First-principles data

HISS predicts that an O vacancy with 2 La in place of 2 Hf beside it near the interface of monoclinic HfO2(001) on amorphous SiO2 (0.2 Å into the monoclinic HfO2 from interface 1) (remark: one site in one model; a metastable level in HSE06; the defect moves or rebonds away from this site; the same calculation in HSE06 missed its lab check) has a transition level above valence band of monoclinic HfO2 (0/-1) of 6.50 eV.